{"compound": "TaMn4Al3", "space_group": "P4/mmm, tetragonal", "method": "MACE-MPA-0 (machine-learned potential)", "arithmetic mean of the Voigt and Reuss shear moduli [GPa]": 73.13, "Hill Young's modulus EH [GPa]": 186.3, "elastic stiffness c11 [GPa]": 189.8, "elastic stiffness c12 [GPa]": 130.8, "elastic stiffness c13 [GPa]": 97.64, "elastic stiffness c33 [GPa]": 203.1}